Computed values

Task: estimate the r2SCAN result for orthorhombic ordered GaSb₀.₅As₀.₅ in Ima2.
Answer: crystal density 5.130 g/cm3, mean nearest-neighbor separation 2.514 Å, lattice constant a 8.353 Å, lattice constant b 10.21 Å and unit cell dimension c 10.21 Å

Task: estimate the r2SCAN result for trigonal In₃Ga₃Sb₂As₄ in P3m1.
Answer: B0 55 GPa

Q: What does TASK give for trigonal Al₃B₃N₃SbP₂ in P31m (-0.75% isotropic strain within the (0001) plane)?
A: The median optical transition energy is 6.367 eV.

Task: estimate the r2SCAN result for A15 Cr₃Ge (-4.5% biaxial (111) strain at constant perpendicular cell length).
Answer: mean nearest-neighbor separation 2.261 Å, shortest Ge nearest-neighbour distance 2.437 Å and distance from Ge to its farthest first-shell neighbor 2.487 Å

Q: What does LDA give for Sn5Ge2Pb3 in R3m?
A: The calculated band-gap energy is 0.00 eV.

Q: What does r2SCAN give for tetragonal YWO₄ in I4₁/a (remark: doubtful: the average over energy may be far from the value at the Fermi level itself, and can even change the other way)?
A: The density of electronic states g(E) within roughly 0.4 eV on either side of the Fermi level is 0.489 states/eV per atom.

Task: estimate the r2SCAN result for cubic KP₆ in Pm3̄m (remark: doubtful).
Answer: density of electronic states g(E) within roughly 0.2 eV on either side of the Fermi level 0.289 states/eV per atom

Q: What does r2SCAN+D3(BJ) give for SiSSe in P21/c (+1% uniaxial strain along [001])?
A: The calculated band-gap energy is 3.08 eV.

Task: estimate the LDA result for tetragonal MnFe₂MgN in P4/mmm (remark: doubtful).
Answer: volume 10.2 Å³/atom

Task: estimate the r2SCAN result for monoclinic Be₂Sn₂P₃Sb in C2.
Answer: ⟨dNN⟩ (Sb site, 2-fold coordination) 2.438 Å

Task: estimate the PBEsol result for trigonal In₅GaAs₆ in P3m1 (using the In₅GaP₆ cell parameters) (remark: doubtful: the gap is so narrow that the bands may be crossed or inverted).
Answer: calculated direct band gap 0.080 eV

Q: What does HSE06 give for Ag4AlGa3Te8 in C2?
A: The calculated direct band gap is 1.346 eV and the directional harmonic mean hole mass ⟨1/mh*⟩⁻¹ is 0.236 m₀.